According to r2SCAN molecular dynamics, the recoil ejection of Cl from the surface of Cl-modified Cu(110) (1.4 Cl nm⁻² added to the bare surface) (outermost surface Cl, 2-fold coordinated to Cu, one run after a 4.014 eV kick straight out along the normal, lateral cell area 0.72 nm², 0 K) (remark: the fragment may still share charge with the slab where its flight was stopped) has a greatest force pulling the Cl back of 2.00 eV/Å, a rise of the Cl at the greatest force of 0.67 Å, an angle of its flight from the normal (as the Cl comes clear) of 0 degrees, a kinetic energy of its lateral motion (as the Cl comes clear) of 0.00 eV, a kinetic energy of the slab (as the Cl comes clear) of 0.09 eV and a largest displacement in the slab (as the Cl comes clear) of 0.15 Å.

At the r2SCAN+rVV10 level, atomic O adsorbed on bare wurtzite ZnO(10-10) (coverage 0.75 per nm²) (remark: a bond of the surface opens) shows a deformation energy of the surface of 1.14 eV, an interaction energy of the deformed adsorbate and surface of -2.95 eV, a nonlocal dispersion term of the adsorption energy of -0.07 eV, a zero-point energy change on adsorption of 0.08 eV and a highest harmonic wavenumber of the adsorbate of 845 cm-1.

According to DFT-r2SCAN, a defect pair of Si-site C and Si-site C in low quartz (silica) (charge +1, C1 symmetry, local vibrational mode: the 3rd highest of 5) (remark: its lab check passed, but had no case like this) has a harmonic wavenumber of 1498 cm-1 and a harmonic wavenumber (¹³C in place of ¹²C at both of the defect's C) of 1460 cm-1.

According to rev-vdW-DF2//r2SCAN+rVV10, clean monoclinic HfO<sub>2</sub>(001) substrate after CH<sub>4</sub> adsorption (molecular adsorbate, areal density 0.95 nm⁻²) (remark: the surface is metastable, as it has a lower form) has an adsorption energy (negative if bound) of -0.17 eV.

According to rev-vdW-DF2//r2SCAN+rVV10, the etch step (*Ge)(*GeH)(*Si)SiF + HF(g) + H2O(g) → (*Ge)(*Si)SiF2 + *GeH2 + H2O(g) (HF breaking the Si-Ge dimer bond, with H2O as the proton's relay) on Si<sub>0.5</sub>Ge<sub>0.5</sub>(100)(2×1) with one H per dimer atom (one Si at the site coordinated before the step to F at 1.61 Å, Si at 2.36 Å and Ge at 2.39 and 2.45 Å, 1.22 nm² simulation cell) (remark: r2SCAN+rVV10 missed its lab check on barriers; a higher saddle may lie on the way; a lower path may exist; one random arrangement of the alloy; the saddle covers only a later part of the step) has an activation barrier (from the adsorbed state) of 0.83 eV and a transition-state energy (relative to the separated reactants) of 0.03 eV.

According to RPBE, a coherent epitaxial Ir film on Os(0001) (remark: the same calculation in r2SCAN+rVV10 missed its lab check on wetting) has an energy per atom to add monolayer 1 from the unstrained bulk metal (negative if it wets) of -0.35 eV, an energy per atom to add monolayer 2 from the unstrained bulk metal of 0.05 eV, an energy per atom to add monolayer 3 from the unstrained bulk metal of 0.06 eV, a change in surface energy from the first monolayer, against the bulk metal of -0.85 J/m², a binding energy per atom of the first monolayer against free atoms (positive if bound) of 6.88 eV and an energy per atom to bury the first monolayer under the substrate's top layer of 0.50 eV.

According to DFT-r2SCAN, Al_Sc at the Σ5 (310)[001] STGB in L1₂ Al<sub>3</sub>Sc (segregation site: Sc, 2.2 Å from the GB plane, GB area per antisite atom 1.06 nm²) (remark: not checked against measurements) has a segregation energy from a substitutional site in bulk Al3Sc (negative if bound) of -0.56 eV.

At the B3LYP-D4/C-PCM level, the P-O bond-breaking step in PSG wet etching by aqueous HF<sub>2</sub>⁻ (cluster model PO(OH)<sub>2</sub>-OSi(OH)<sub>3</sub>) (plus 3 explicit H2O, etchant conc. 1 M, proceeding associatively) (remark: this method missed its lab check) shows a Gibbs energy rise at 25 °C (between the two points that set ωB97M-V's barrier) of 120.3 kJ/mol.

At the CCSD(T)//PBE0-D3(BJ) level, the gas-phase reaction PH2(NHtBu) → PH + tBuNH2 (remark: not checked against measurements) shows a reaction enthalpy at 298 K of 196.0 kJ/mol.

At the DFT-PBEsol level, LaRh (No. 63) (structure optimized with r2SCAN, axes chosen so that b > c > a) shows a mean Fermi velocity of 5.14 ×10⁵ m/s.

At the DFT-PBEsol level, magnesium-doped tetragonal Hf<sub>0.5</sub>Zr<sub>0.5</sub>O<sub>2</sub> (space group P42/nmc) with Mg on 6.25% of its cation sites and compensating vacancies on 3.12% of its O sites (stress-free, Hf<sub>15</sub>Zr<sub>15</sub>Mg<sub>2</sub>O<sub>62</sub> SQS supercell, one configuration) (remark: not checked against measurements) shows a shortest edge of the pseudocubic cell of 5.060 Å, a middle edge of the pseudocubic cell of 5.064 Å and a longest edge of the pseudocubic cell of 5.138 Å.

At the ωB97M-V//r2SCAN+rVV10 level, the etch reaction MgCl2(s) + N2H4(g) → MgCl2(N2H4)(g) of bulk MgCl<sub>2</sub> crystal (R-3m) (remark: only r2SCAN+rVV10 has a lab check's verdict) shows an overall reaction energy per atom removed of 1.36 eV.

According to DFT-r2SCAN, an O vacancy near the monoclinic-HfO<sub>2</sub>(001)/amorphous-SiO<sub>2</sub> interface (site 1.7 Å inside monoclinic HfO<sub>2</sub>, counted from interface 2, coordinated to 3 Hf) (remark: one site in one model; not converged with the cell's size; the same calculation in HSE06 missed its lab check) has an effective correlation energy U (charge +1) of 0.06 eV.

According to PBE0-D3(BJ)//ωB97X-D3(BJ), the I-loss channel forming SiH<sub>2</sub>F⁻ in DEA to gaseous SiH<sub>2</sub>FI (remark: not checked against measurements) has a thermochemical threshold energy at 0 K of 1.88 eV.

According to harmonic transition-state theory on optB88-vdW//rev-vdW-DF2, H loss from adsorbed Mo(NH<sub>3</sub>)F<sub>4</sub> to give Mo(NH<sub>2</sub>)F<sub>4</sub>* and H* on β-Mo<sub>2</sub>N(001) with Mo/N termination (remark: the same calculation in rev-vdW-DF2 missed its lab check on barriers) has a log10 of the forward rate constant in s⁻¹ (200 °C) of 1.9, a log10 of the forward rate constant in s⁻¹ (300 °C) of 3.6, a log10 of the forward rate constant in s⁻¹ (400 °C) of 4.8 and a log10 of the backward rate constant in s⁻¹ (300 °C, per site at unit coverages) of -0.1.

At the r2SCAN+rVV10 level, the band of the O-H stretch of OH bonded to three In (3 modes per cell) on hydroxylated (111) facet of bixbyite-structured In<sub>2</sub>O<sub>3</sub> with 3.4 bridged OH groups/nm² (A<sub>cell</sub> = 1.8 nm²) (remark: such values missed their lab check in r2SCAN+rVV10) shows a harmonic wavenumber (intensity-weighted mean) of 3783 cm-1, an anharmonic wavenumber (Morse estimate) of 3597 cm-1 and a harmonic wavenumber with D in place of H of 2755 cm-1.

At the DFT-r2SCAN level, a substitutional Re atom in hcp titanium (remark: the same calculation in PBEsol missed its lab check) shows a relaxation volume of -4.2 Å³, a slope of the formation energy with tensile biaxial strain in the (001) plane of 23 meV/%, a slope of the formation energy with tensile strain under uniaxial stress along [100] (minimum over orientations) of -87 meV/% and a slope of the formation energy with tensile strain under uniaxial stress along [100] (maximum over orientations) of 54 meV/%.

At the PBEsol ΔSCF on HSE06 geometries level, a Si atom (bonded to 4 O at 1.61 to 1.64 Å; 1.4 Å into the amorphous SiO2 from the interface) in a stack of SiO2 on relaxed Si0.25Ge0.75(001) (remark: atoms' shifts narrowly missed their lab check; one small model of the interface; the alloy is an ordered stand-in; the frozen core made Si's shifts 12% too large in test molecules; includes this model's interface dipole) shows a core-level Si 2p binding-energy shift (relative to the mean line inside the Si0.25Ge0.75) of 3.14 eV, an initial-state part of the Si 2p shift (relative to the mean line inside the Si0.25Ge0.75) of 1.21 eV and a final-state (screening) part of the Si 2p shift (relative to the mean line inside the Si0.25Ge0.75) of 1.93 eV.

At the HSE06 on r2SCAN+rVV10 geometries level, a free-standing (001) slab of nonpolar orthorhombic (Pbcn) Hf<sub>0.5</sub>Zr<sub>0.5</sub>O<sub>2</sub> with 2 cation layers (Miller indices referred to a 5.0 × 5.7 × 5.2 Å cell, alternating Hf and Zr planes, clean surface) (remark: not checked against measurements; the film left that phase as it relaxed, and what it became depends on the search) shows an excess energy per surface area (mean of both faces, relative to the crystal) of 1.235 J/m², an energy relative to the bulk monoclinic (P21/c) phase of 1170.3 meV per cation and a magnitude of the difference between its faces' vacuum levels of 0.00 eV.

According to detailed balance with unit sticking on optB88-vdW//rev-vdW-DF2, Rh(CH2CHCHCH2)Cp adsorbed on Rh(111) (remark: the same calculation in rev-vdW-DF2 missed its lab check on binding energies; some starts fell apart, so it may be short-lived) has a log10 of the desorption rate constant in s⁻¹ (200 °C) of -12.2, a log10 of the desorption rate constant in s⁻¹ (300 °C) of -7.0 and a log10 of the desorption rate constant in s⁻¹ (400 °C) of -3.4.

According to r2SCAN+rVV10, the short-circuited ZrN(111)/wz-Al<sub>0.75</sub>Sc<sub>0.25</sub>N(0001)/ZrN(111) heterostructure with each electrode terminated by its N plane (film thickness 8 cation layers, ordered zigzag chains of the minor cation, B1-ZrN constrained to the film's in-plane lattice, one domain) (remark: not checked against measurements) has a lower principal strain of the electrode to fit the film (positive if tensile) of -0.9 % and a higher principal strain of the electrode to fit the film (positive if tensile) of -0.2 %.

At the PBE0-D3(BJ)//ωB97X-D3(BJ) level, the gas-phase dissociation MoCl(OEt) → Mo(OEt) + Cl (remark: not checked against measurements) shows a bond dissociation energy at 0 K of 4.30 eV.

At the DD-r2SCAN level, a substitutional Mn atom in diamond cubic silicon (No. 227) (spin-polarized, total moment 3 μB at charge state 0 and 4 μB at charge state -1) (remark: may be a broken-symmetry spin state) shows a transition level above valence band (0/-1) of 0.64 eV and a transition level below conduction band (0/-1) of 0.51 eV. In experiments on Si (Fd-3m), the defect level below the conduction band is 0.43 eV (for Mn, acceptor, substitutional Mn).

According to r2SCAN+rVV10, a single Al adatom on bare TiN(100) (remark: this method missed its lab check on barriers) has a hopping diffusion barrier in the easiest direction of 0.675 eV.

According to r2SCAN+rVV10, polar orthorhombic (Pca21) ZrO2 with Ta on 12.5% of the cation sites and compensating vacancies on 3.12% of the cation sites (stress-free, one quasi-random Zr27Ta4O64 cell, uniform polarization reversal with oxygen crossing the cation planes, through Pbcm) has a mean travel of the anions relative to the cations of 0.681 Å and an effective charge of an anion over its travel of -2.04 e.

According to r2SCAN+rVV10, rearranged OH-terminated amorphous InGaZnO<sub>4</sub> with 0.9 OH/nm² replaced by F (A = 1.16 nm² per surface cell) (remark: one patch of a glass that a learned potential made) has a number of broken back bonds in the cell of 0.0.

According to RPBE//rev-vdW-DF2, cyclo[C(CHCH3)CHCHCHCH] adsorbed on Si-terminated NiSi2(111) (remark: the same calculation in rev-vdW-DF2 missed its lab check) has an adsorption energy (negative if bound) of -0.88 eV and a formation energy (against CH4(g) and H2(g)) of 8.15 eV.

According to r2SCAN-D4/SMD//B3LYP-D4, the aqueous cleavage of the Si-N bond of Si(OH)3-NH2 (a cluster model of silicon nitride) by acid hydrolysis with H3O⁺ (3 further explicit waters, etchant at 1 mol/L, associative path) (remark: this method missed its lab check) has a Gibbs energy of the reactant complex relative to the separated reactants (25 °C) of -14.9 kJ/mol, a Gibbs energy of the first transition state relative to the separated reactants (Si-O forms, 25 °C) of -3.2 kJ/mol, a Gibbs energy of the first intermediate relative to the separated reactants (adduct, 25 °C) of -16.2 kJ/mol, a Gibbs energy of the second intermediate relative to the separated reactants (adduct, 25 °C) of -7.2 kJ/mol, a Gibbs energy of the third transition state relative to the separated reactants (Si-N breaks, 25 °C) of 7.6 kJ/mol and a Gibbs energy of the product complex relative to the separated reactants (25 °C) of -74.8 kJ/mol.

At the harmonic transition-state theory on optB88-vdW//rev-vdW-DF2 level, the elementary step CH<sub>3</sub>NH* + * → CH<sub>2</sub>NH* + H* on TaSi<sub>2</sub>(10-12) with Si termination (remark: the same calculation in rev-vdW-DF2 missed its lab check on barriers; the surface itself rearranges) shows a log10 of the backward rate constant in s⁻¹ (300 °C, per site at unit coverages) of 2.1.

According to transition-state theory on optB88-vdW//r2SCAN+rVV10 (no better than guessing on published processes), the initial uptake of MoO2Cl2 with no inhibitor on bare W(110) versus amorphous HfO2 with 6.7 OH per nm² (precursor at 10 Pa) (remark: r2SCAN+rVV10 missed its lab check on sticking probabilities; first steps on ideal surfaces, not a film's selectivity; one patch of a glass that a learned potential made; this approach missed its lab check on selectivity; uptake on W(110) may be too high) has a log10 of the uptake rate on W(110) over that on HfO2 (250 °C) of 0.0, a log10 of the uptake rate on W(110) over that on HfO2 (400 °C) of 0.0 and a log10 of the uptake rate on W(110) over that on HfO2 (550 °C) of 0.1.

According to r2SCAN+rVV10//rev-vdW-DF2, CO on Si-terminated tetragonal MoSi<sub>2</sub>(112) (remark: the same calculation in rev-vdW-DF2 missed its lab check) has an adsorption energy (negative if bound) of -0.72 eV and a formation energy (against CH4(g), H2O(g) and H2(g)) of 2.36 eV.

According to r2SCAN+rVV10, H at the coincidence interface of Cu(111) with two sheets of graphene (one solute atom per 0.66 nm², matched at 12:13 surface cells, rotated by 16.1°, graphene strained by -1.5% and -1.5%) (remark: not checked against measurements; an idealized interface, with no sites tried inside the graphene) has a free-surface segregation energy from an interstitial site in bulk Cu (negative if bound) (solute on the Cu fracture surface) of -0.77 eV.